Calculated properties

AuNiSn (P-62m, #189), +1.6% biaxial strain in the (11-20) plane, other dimensions held | r2SCAN | average nearest-neighbor distance 2.678 Å | shortest Sn–neighbor distance in the first coordination shell 2.617 Å | distance from Sn to its farthest first-shell neighbor 3.254 Å
Co2AlCu (P4mm) | PBEsol+DMFT | maximum PM-phase persistent d-shell moment 1.072 μB | maximum equal-time d-shell moment 1.671 μB | quasiparticle mass enhancement 2.565